First-principles data

MgBe3Te4 (space group I-42m), (110) surface by r²SCAN -> surface energy 0.38 J/m²
Tl2PdAs2Se5 (space group C2/c), (100) surface by r2SCAN+rVV10 -> surface energy 0.25 J/m²
Os2Ga5Al (space group Cmm2), (201) surface by r²SCAN (remark: may be polar) -> surface energy 1.49 J/m²
LuScH2O2 (space group P-4m2), (101) surface by r²SCAN (remark: may be polar) -> surface energy 1.15 J/m²
(10-11)-oriented hexagonal Li2O2 surface by r2SCAN+rVV10 -> surface energy 1.03 J/m²
(311)-oriented ZrSn2O6 surface (space group Pbcn, orthorhombic) by r²SCAN -> surface energy 1.39 J/m²
(0001)-oriented K3La2O4 surface (space group P-3m1, trigonal) by r²SCAN -> surface energy 0.30 J/m²
(11-23)-oriented ScRhO3 surface (space group R3c, rhombohedral) by r2SCAN+rVV10 (remark: may be polar) -> surface energy 2.12 J/m²